Simulation summary

With r2SCAN+U, we obtain for a (010)-oriented K3Co2F7 surface (C2, monoclinic) (outermost layer K3Co2F7, subsurface K3Co2F7) an occupied surface-state energy relative to the VBM of 0.16 eV, a depth of empty surface states below the conduction band minimum of 0.17 eV and an average surface stress (fxx + fyy)/2 (positive in tension) of 0.8 N/m.

With r2SCAN+U, we obtain for a (311)-oriented double perovskite Sr2CoNbO6 surface (Fm-3m, cubic) (outermost layer a half layer of Nb, subsurface SrO3) an occupied surface-state energy relative to the VBM of 1.01 eV, a depth of empty surface states below the conduction band minimum of 0.87 eV and an average surface stress (fxx + fyy)/2 (positive in tension) of 0.4 N/m.

With r2SCAN meta-GGA, we obtain for the (010) surface of KH2PO2 (C2/c) (ending in 2 H over K) an occupied surface-state energy relative to the VBM of 0.12 eV and an average surface stress (fxx + fyy)/2 (positive in tension) of 0.0 N/m.

With r2SCAN meta-GGA, we obtain for the (010) surface of Ba5Nb2O10 (Cmc21) (ending in half a plane of Ba over half a plane of Ba and O) an occupied surface-state energy relative to the VBM of 0.36 eV and an average surface stress (fxx + fyy)/2 (positive in tension) of 0.5 N/m.

With r2SCAN+U, we obtain for a (010)-oriented Y2CoCrO6 surface (P21/c, monoclinic) (outermost layer 2 O, subsurface Y) an occupied surface-state energy relative to the VBM of 0.31 eV, a depth of empty surface states below the conduction band minimum of 0.33 eV and an average surface stress (fxx + fyy)/2 (positive in tension) of 0.5 N/m.

Calculations on a (110)-oriented normal spinel MgGa2O4 surface (outermost layer a half layer of Ga, subsurface O) with r2SCAN meta-GGA yield an occupied surface-state energy relative to the VBM of 0.35 eV, a depth of empty surface states below the conduction band minimum of 0.50 eV and an average surface stress (fxx + fyy)/2 (positive in tension) of 0.2 N/m.

With r2SCAN+U, we obtain for the (100) surface of Sr2Mn2O5 (Pbam) (ending in O (out of SrO) over Mn, Sr (out of SrO) and O) an occupied surface-state energy relative to the VBM of 0.32 eV, a depth of empty surface states below the conduction band minimum of 0.76 eV and an average surface stress (fxx + fyy)/2 (positive in tension) of 0.9 N/m.